Computed values

## Cd2HgO3 (space group R-3m)
DFT (PBEsol) results
elastic constant C33: 251.4 GPa
elastic constant C44: 1.04 GPa
Voigt-Reuss-Hill Poisson ratio ν_VRH: 0.446

## Be2SrAs2 (space group P-3m1)
r2SCAN meta-GGA results
formation energy per atom: -0.7 eV per atom

## Tb2O2S (terbium oxysulfide) (space group P-3m1)
DFT (PBEsol) results
D_calc: 7.894 g/cm^3
mean nearest-neighbor separation: 2.371 Å
lattice constant a: 3.769 Å
cell parameter along the c axis: 6.532 Å
average Tb-site bond length (4 nearest neighbors): 2.260 Å
observed: density 7.56 g/cm³ (X-ray), a = 3.824, c = 6.598 Å (powder, XRD pattern fitting)

## KZn2BO3Cl2 (space group R32)
PBE0 results
remark: without LO-TO splitting
top zone-centre optical mode: 1285 cm⁻¹